Q: What does PET-OMat-S+D3(BJ) (machine-learned potential) give for SiSSe in P3m1, trigonal (+2.25% shear deformation between [1-100] and [0001])?
A: The energy relative to the unstrained cell is 0.262 meV/atom and the shear stress is 0.124 GPa.

Q: What does SCAN give for Pb3H5Br in Cmc21, orthorhombic (under 4.5 GPa)?
A: The density of states within about 0.4 eV of the Fermi level is 0.089 states/eV per atom.

Task: estimate the PET-OMat-S (machine-learned potential) result for Al10TiNb in P312, trigonal.
Answer: shear modulus (Hill average) 61.79 GPa, Young's modulus (Hill average) 153.0 GPa, elastic constant C11 159.7 GPa, elastic constant C12 61.47 GPa, elastic constant C13 61.61 GPa and elastic constant C33 191.1 GPa

Q: What does SevenNet-l3i5 (machine-learned potential) give for SiSbAsO7 in P63 (at 20 GPa)?
A: The volume is 11 Å³ per atom.